Computed values

InP (F-43m) with Si replacing 3.7% of the P atoms (7.3×10²⁰ cm⁻³), regular array of uncharged dopant atoms, r2SCAN+rVV10-optimized cell of the undoped host, spin-orbit effects omitted by LAK on r²SCAN geometries (remark: not checked against measurements) → E$_{VBM}$ − E$_{F}$ of the pure host at equal hole concentration with a homogeneous compensating background charge 0.184 eV